Computed values

V₆Ca₁₀O₂₅ [P6̄] by DFT (r2SCAN) => avg. Bader vol. (Ca) 12.6 Å^3, avg. Bader vol. (V) 7.4 Å^3, avg. Bader vol. (O) 16.4 Å^3
MnMgBi₂O₆ [R3] by r²SCAN+U => avg. Bader vol. (Bi) 17.3 Å^3, avg. Bader vol. (Mg) 4.5 Å^3, avg. Bader vol. (Mn) 6.6 Å^3, avg. Bader vol. (O) 12.3 Å^3
Zn₂Pd₂Ca [I4/mmm] by DFT (r2SCAN) => avg. Bader vol. (Ca) 14.1 Å^3, avg. Bader vol. (Pd) 24.2 Å^3, avg. Bader vol. (Zn) 15.3 Å^3
ordered YMg₀.₅Zn₁.₅ [P3̄m1] by DFT (r2SCAN) => avg. Bader vol. (Y) 17.0 Å^3, avg. Bader vol. (Mg) 7.2 Å^3, avg. Bader vol. (Zn) 27.7 Å^3